Calculated properties

non-crystalline HfO2 with 6.7 surface OH groups per square nanometer, (dimethylamino)dimethyl(octyl)silane adsorbed, 10 Pa gas pressure, 2.39 nm² cell; transition-state theory on rev-vdW-DF2//r2SCAN+rVV10 (remark: not checked against measurements; includes a rearrangement of the surface; one patch of a glass that a learned potential made); log10 of the equilibrium fractional coverage by the intact molecule, ignoring reactions (250 °C): -1.8